We ran CCSD(T)//ωB97X-D3(BJ) on electron-impact ion-pair formation from gas-phase SO2F giving SO2⁺ and F⁻ (remark: not checked against measurements) and found that its 0 K thermochemical limit for the reaction is 10.66 eV.
We ran ωB97M-V//ωB97X-D3(BJ) on the ionizing collision of an electron with a free XeF2 molecule producing XeF + F⁺ + 2e (remark: not checked against measurements) and found that its 0 K thermochemical limit for the reaction is 19.65 eV.
When the gas-phase dissociative ionization e⁻ + TaCl4(NMe2) → TaCl3(NMe2) + Cl⁺ + 2 e⁻ is calculated with r2SCAN-D4//ωB97X-D3(BJ) (remark: not checked against measurements), the 0 K thermochemical limit for the reaction is 16.93 eV.
When the gas-phase DEA channel InF(OH) + e⁻ → InF⁻ + OH is calculated with CCSD(T)//ωB97X-D3(BJ) (remark: not checked against measurements), the 0 K thermochemical limit for the reaction is 1.26 eV.
When Br atom elimination from SiH2BrI upon gas-phase electron capture to leave the SiH2I⁻ anion is calculated with r2SCAN-D4//ωB97X-D3(BJ) (remark: not checked against measurements), the 0 K thermochemical limit for the reaction is 1.77 eV.
When the gas-phase DI channel e⁻ + SnH3(OH) → 2e⁻ + SnH2(OH)⁺ + H is calculated with B2GP-PLYP-D3(BJ)//ωB97X-D3(BJ) (remark: not checked against measurements), the 0 K thermochemical limit for the reaction is 10.51 eV.
When the gas-phase ion-pair formation e⁻ + GaCl(NH3) → Ga(NH3)⁺ + Cl⁻ + e⁻ is calculated with ωB97M-V//ωB97X-D3(BJ) (remark: not checked against measurements), the 0 K thermochemical limit for the reaction is 6.15 eV.
We ran PBE0-D3(BJ)//ωB97X-D3(BJ) on the gas-phase dissociative ionization e⁻ + SeH(OMe) → Se(OMe)⁺ + H + 2 e⁻ (remark: not checked against measurements) and found that its 0 K thermochemical limit for the reaction is 11.56 eV.
When the gas-phase ion-pair formation e⁻ + allyl → CH2CHCH⁺ (rearranged) + H⁻ + e⁻ (parent molecule: allyl radical) is calculated with B2GP-PLYP-D3(BJ)//ωB97X-D3(BJ) (remark: not checked against measurements), the 0 K thermochemical limit for the reaction is 11.37 eV.
When the gas-phase DI channel e⁻ + SeOCl2 → 2e⁻ + SeOCl⁺ + Cl is calculated with r2SCAN-D4//ωB97X-D3(BJ) (remark: not checked against measurements), the 0 K thermochemical limit for the reaction is 11.84 eV.
We ran PBE0-D3(BJ)//ωB97X-D3(BJ) on the gas-phase dissociative electron attachment e⁻ + C6F6 → C6F5 + F⁻ (parent molecule: hexafluorobenzene) (remark: not checked against measurements) and found that its 0 K thermochemical limit for the reaction is 1.94 eV.
When the gas-phase DI channel e⁻ + NiBr(NH2) → 2e⁻ + Ni(NH2)⁺ + Br is calculated with CCSD(T)//ωB97X-D3(BJ) (remark: not checked against measurements), the 0 K thermochemical limit for the reaction is 11.25 eV.